First-principles data

Compound & Symmetry & Theory & Mean electron effective mass [electron masses] \\
\hline
C$_3$H$_8$S$_2$ & P2$_1$/c, No. 14 & r2SCAN+rVV10 & 1.60 \\
Ba$_2$Mn$_2$OSe$_2$F$_2$ & I4/mmm, No. 139 & r2SCAN & 1.00 \\
LiCd4F10 & C2/m & r2SCAN & 43.00 \\
Lu$_5$Re$_2$O$_{12}$ & C2/m, No. 12 & r2SCAN & 1.10 \\